DFT results

| compound | theory | remark | ΦBn [eV] | ΦBp [eV] |
|---|---|---|---|---|
| europium/AlGaN₂ (000-1) | r2SCAN with HSE06 band edges | this method failed its lab check | 2.24 | 1.95 |